## freestanding (011)-oriented Hf0.5Zr0.5O2 thin film 8 cation layers thick, cut from the ferroelectric orthorhombic Pca2_1 phase, polarization along the c axis, alternating Hf/Zr layers, coverage of 3 HCl per 37 Å² on each surface
one-shot HSE06 on r2SCAN+rVV10 orbitals and geometries results
remark: this method missed its lab check; it may have no barrier to the lower form; some molecules are loosely bound and turn easily; sensitive to the arrangement of H; only metastable; the k-mesh can miss a band edge
IE from the bulk valence band edge (P⁻ face): 9.20 eV

## C-type O3Y2, Al_Y-Ca_Y associate, charge 0, spin 1/2, on the Y site with 6 O at a mean 2.28 Å and the Y site with 6 O at a mean 2.28 Å, about C1 symmetry, nucleus: Y with 6 O at 2.22 to 2.40 Å, 2.22 Å from the atom with the most spin
r2SCAN on HSE06 geometries results
remark: a lower, rearranged state exists
site spin magnetisation (Voronoi-cell integration): -0.014 electrons

## the aqueous equilibrium [Rh(H2O)6]³⁺ + C3H4N2 ⇌ [Rh(C3H4N2)(H2O)5]³⁺ + H2O, ligand, in any protonation state: pyrazole
r2SCAN-D4/SMD//B3LYP-D4 with 12 explicit outer waters results
remark: the same calculation in ωB97M-V/SMD missed its lab check; the method's mean absolute error on like measurements is 2.9 log units
common logarithm of the equilibrium binding constant at 25 °C: 11.1

## the gas-phase ligand exchange NiCl2 + SiH2Cl2 → NiHCl + SiHCl3
CCSD(T)//ωB97X-D3(BJ) (ωB97X-V for some structures) results
remark: not checked against measurements; its basis overbinds saddles with such heavy atoms, so the barrier is probably too low
enthalpy of the activated complex at 298 K relative to the separated-reactant asymptote (triplet route, elementary step 1 of 2): 17.6 kJ mol⁻¹

## wurtzite GaN in P63mc, Ge on Ga's site next to interstitial N, charge +1, C1 but nearly Cs symmetry, local vibrational mode: the 2nd highest of 4, an asymmetric Ge-N-Ga stretch
DFT-r2SCAN results
harmonic frequency ω: 818 cm-1
harmonic wavenumber after ¹⁴N → ¹⁵N isotopic substitution at the defect N atom: 797 cm-1

## one Ca adatom on free-standing 1L 1H-MoS2 with one substitutional Nb (Nb_Mo), adatom at its adsorption site, supercell with 81 sheet atoms
r2SCAN+rVV10 results
remark: the spin state depends on the k-mesh
highest occupied level relative to vacuum on the atom side: -3.27 eV
lowest unoccupied level relative to vacuum on the atom side: -3.13 eV

## amorphous gallium zinc oxide with an atomic Ga:Zn ratio of 5:1, O atom (bonded to 3 Ga; 3.30 Å from the defect) at an O vacancy (charge +2; the missing O was bonded to 3 Ga; nearest metals Ga at 1.8 Å, Ga at 2.0 Å, Ga at 2.4 Å, Ga at 3.2 Å and Ga at 3.2 Å)
DFT-r2SCAN results
remark: such values missed their lab check; a learned potential made the glass
¹⁷O quadrupole coupling constant (C_Q): 5.68 MHz
asymmetry parameter of the nuclear quadrupole interaction: 0.12

## trigonal NNb2 in P-31m, Cl_i, Cl on the N site with the host atom pushed off it, p(HCl) = p(H2) = 1 bar, assuming no compound formation
DFT-r2SCAN results
remark: not checked against measurements; the lowest interstitial has a host atom off its site, which may take a high barrier to reach; in the undisturbed crystal it would dissolve less, bind to vacancies more strongly and perhaps move faster
base-10 logarithm of the solid solubility of chlorine at 100 °C in atoms per matrix atom: -68.4
base-10 logarithm of the solid solubility of chlorine at 400 °C in atoms per matrix atom: -40.3
base-10 logarithm of the solid solubility of chlorine at 800 °C in atoms per matrix atom: -27.1

## amorphous SiO2 with 1.4 free OH per nm², ligand transfer O* + POCl3 → O-POCl2* + Cl*, which hands Cl to a top Si atom (originally bonded to 4 O), 1.45 nm² cell
r2SCAN+rVV10 results
remark: one patch of a glass that a learned potential made; the site is in a strained three-membered ring; the surface is metastable, as it has a lower form
interatomic Cl-Si distance in the activated complex (bond made by the reaction): 2.39 Å
interatomic P-O distance in the activated complex (bond made by the reaction): 1.88 Å
P-Cl separation at the saddle point (bond broken in the reaction): 2.17 Å
lower bound on the magnitude of the transition-state imaginary frequency: 174 cm-1

## tetragonal Hf0.5Zr0.5O2:Mg,Nb (P42/nmc, 6.25% Mg and 12.5% Nb relative to all cations), no applied stress, one SQS realization with cell contents Hf13Zr13Nb4Mg2O64
DFT-r2SCAN results
remark: not checked against measurements; the tetragonal cell is distorted, and is tetragonal only on average
one third of the trace of the optical dielectric tensor: 4.96

## the aqueous oxidation of the Ge-Ge bond of GeH(GeH3)(SiH3)-GeH3 (a cluster model of SiGe) by peracetic acid, 3 further explicit waters, etchant at 1 mol/L, one-step oxidation
LC-ωPBE-D3(BJ)/SMD//B3LYP-D4 results
remark: this method missed its lab check; the change with temperature is unreliable; B3LYP-D4 and ωB97M-V disagree, so the saddle may be misplaced; ωB97M-V's barriers for Ge and SiGe are far above those from measured etch rates
log10 of the Eyring rate constant per bond (s⁻¹) at 80 °C and 1 M etchant: -14.5

## reactant-side complex in the gas-phase protolytic ligand exchange IrCl3 + HN(CH3)2 → Ir(N(CH3)2)Cl2 + HCl, triplet spin state
PW6B95-D3(BJ)//ωB97X-D3(BJ) results
remark: not checked against measurements; strong spin-orbit coupling is left out
relative enthalpy ΔH at 298 K (isolated reactants taken as zero): -183.8 kJ mol⁻¹